2H-silicon carbide, B4-type starting model
functional: DFT-LDA
remark: doubtful: it includes the strain energy of another functional's geometry
relative energy vs. the R3m polymorph: 2.62 meV atom⁻¹